Computed values

We ran r2SCAN+rVV10 on a surface O atom (bonded to 3 Ti; accepting an H bond from N; 0.1 Å below the adsorbate-free surface's top heavy atom) beside reacted HNMe2 (turned into C2H8N (with H from the slab, with no bond to the surface)) on TiN(111), with a full layer of O in the places of the next N, and H on one O in three (coverage 1.08 per nm²) (remark: an idealized termination; other products may be lower) and found that its smallest bonded O–Ti distance is 2.00 Å, its d_max(O–Ti) is 2.05 Å and its H···A hydrogen-bond length (accepted from N) is 1.56 Å.